PBEsol predicts that a (110) film of GaSb (about 9 Å thick, with P for the outermost Sb) has a valence band maximum below the vacuum level of 4.87 eV. RPBE gives hcp lithium(0001) surface in P63/mmc (10.2-Å-thick slab) an electron work function of 2.71 eV. As measured, Li (bcc, Im-3m) has a work function of 2.9 eV (polycrystal, field emission). revPBE+D3(BJ) gives a free-standing 2D crystal of Si2CO2 in I-4m2 (2-layer) a valence band maximum below the vacuum level of 7.07 eV. PBE+D3(BJ) predicts that Bi3SbTe6 in Cm has a mean atomic volume of 32.9 Å³ per atom. PBE gives a neutral niobium vacancy (V_Nb) in niobium phosphide in I41md (P-rich limit, 36-atom supercell) (remark: doubtful: it includes the strain energy of another functional's geometry) a ΔEf of 2.28 eV. PBEsol predicts that beta-tin nitride(0001) surface (6.9-Å-thick slab) has a mean nearest-neighbour distance of 2.062 Å, a height difference between the highest and lowest nuclei in the film of 7.352 Å and a smallest interatomic separation of 2.046 Å. PBE predicts that the (100) surface of NaScZn4N4 in P2/m (17.3 Å film) (remark: doubtful: it includes the strain energy of another functional's geometry) has a γ_surf of 0.80 J/m2. PBEsol predicts that ilmenite TiFeO3(0001) surface in R-3 (9.2-Å-thick slab) has a γ_surf of 0.89 J/m2. PBE gives a (11-20) film of NbN (about 9 Å thick) an electron work function of 4.05 eV. PBE+D3(BJ) predicts that a sheet of YCBr in C2/m (2 layers) has a cleavage energy Ecl of 0.25 J/m2. HSE06@PBE gives a (010) slab of alumotantite (aluminum tantalate) (16.9-Å-thick slab) a valence band maximum below the vacuum level of 8.33 eV. PET-MAD-S 1.6 (machine-learned potential) predicts that La2SSe2 in P-6m2 has a heat of formation of -2.09 eV per atom.